Computed values

RbLaO2 (P63/mmc, no. 194) was studied in HSE06, where its theoretical band gap equals 4.96 eV.
Nb6Mo3O18(SeO3)4(SeO4)2 (Cm) was studied in HSE06+D3, where its theoretical band gap equals 4.11 eV.
Within HSE06, Cs2SiF6 (Fm-3m, no. 225) is found to have a theoretical band gap of 9.33 eV.
Within HSE06, RbAu (Fm-3m) is found to have a theoretical band gap of 2.64 eV.